DFT results

Calculations on Pd3HfSr2Sb4 (No. 115) with DFT (r2SCAN) yield a quadrupole coupling size (Hf) of 372 MHz and a highest NQR line (Hf) of 79.7 MHz.
With r2SCAN+U+rVV10, we obtain for MoCu2CsBr8 (No. 12) a quadrupole coupling size (Cu) of 57.2 MHz, a highest NQR line (Cu) of 30.9 MHz, a field gradient Vzz (Mo) of 1.06 ×10²¹ V/m², a field gradient's asymmetry (Mo) of 0.12, a quadrupole coupling size (Mo) of 0.562 MHz and a highest NQR line (Mo) of 0.168 MHz.
Calculations on TiLiNaN2 (No. 12) with DFT (r2SCAN) yield a quadrupole coupling size (Li) of 0.067 MHz, a highest NQR line (Li) of 0.034 MHz, a field gradient Vzz (Ti) of 6.93 ×10²¹ V/m², a field gradient's asymmetry (Ti) of 0.18, a quadrupole coupling size (Ti) of 41.4 MHz and a highest NQR line (Ti) of 8.84 MHz.
With DFT (r2SCAN), we obtain for PdCo2K2Se4 (No. 69) a quadrupole coupling size (Co) of 105 MHz, a highest NQR line (Co) of 21.6 MHz, a field gradient Vzz (Se) of 8.38 ×10²¹ V/m² and a field gradient's asymmetry (Se) of 0.76.